First-principles data

r2SCAN gives CaCoTeO6 (P312, trigonal) a length of lattice vector a of 5.001 Å and a unit-cell parameter c of 5.066 Å.
LDA predicts that the V2Mo3Cr4(10-10) surface (P-3m1, trigonal) (7.3-Å-thick slab) has an E_vac − E_F of 4.38 eV.
PBEsol predicts that the Hf2ZrNbN4(1 0 0) surface (I-4m2, tetragonal) (11.2-Å-thick slab) has a γ_surf of 1.58 J/m2.
SOGGA predicts that the eta-AuSn4(0 1 0) surface (Ccce, orthorhombic) (5.9-Å-thick slab) (remark: doubtful) has an electronic DOS in a window of about ±0.2 eV centered on the Fermi energy of 0.533 states/eV per atom.
r2SCAN gives ScV2Ga4 (I4/mmm) an electronic DOS in a window of about ±0.4 eV centered on the Fermi energy of 0.505 states/eV per atom.
HSE06 predicts that the Ti2RuB2(1 0 0) surface (P4/mbm, tetragonal) (5.8-Å-thick slab) (remark: doubtful: it includes the strain energy of another functional's geometry) has a γ_surf of 3.91 J/m2.
r2SCAN predicts that a slab cut parallel to the (10-10) plane of Ba2LaAg6 (~7 Å thick ({11-20} of the parent hexagonal lattice), outermost Ag replaced by Cd) has an E_vac − E_F of 3.16 eV.
HSE06+D3(BJ) gives P substituting for S (site 1 of 8) in TaW2MoS8 (Cm) (1 in 32) an electronic DOS in a window of about ±0.4 eV centered on the Fermi energy of 0.230 states/eV per atom.